{"compound": "Y8InGa3O2", "space_group": "Pm", "method": "r²SCAN", "density [g/cm³]": 5.073, "mean distance to the nearest neighbour [Å]": 2.431, "lattice constant a [Å]": 6.440, "lattice constant b [Å]": 6.790, "lattice constant c [Å]": 8.446, "β of the conventional cell [°]": 108.9}
{"compound": "LaRuIn4", "system": "(001)-oriented slab, film thickness ~15 Å, plane indexed on the ordered lattice", "method": "r²SCAN", "remark": "doubtful: the average over energy may be far from the value at the Fermi level itself, and can even change the other way", "density of states within about 0.2 eV of the Fermi level [states/eV per atom]": 0.469}